B2Cu2O6Sr (space group I4/mcm, no. 140) | HSE (remark: not the ground state; doubtful) | largest spin moment on one atom 0.703 μB
MnO3Zr (space group R-3, no. 148) | GGA-PBEsol | largest spin moment on one atom 4.283 μB
Ba3Bi6Mn4Sb2 (space group Pbam, no. 55) | GGA-PBE | largest spin moment on one atom 3.530 μB
Ag2CrO4Ti (space group Imma, no. 74) | r²SCAN | largest spin moment on one atom 3.740 μB
F4Li2Mn (space group Cmmm, no. 65), biaxially strained by -1% in the (001) plane | PBE+U | largest spin moment on one atom 4.688 μB
CoF10Mg2Sr2 (space group C2/m, no. 12) | r²SCAN | largest spin moment on one atom 2.760 μB
FeNaO6Sc2 (space group R-3, no. 148) | GGA-PBEsol | largest spin moment on one atom 2.296 μB
LiNbO4V (space group P4322, no. 95) | LDA (remark: not the ground state) | largest spin moment on one atom 2.174 μB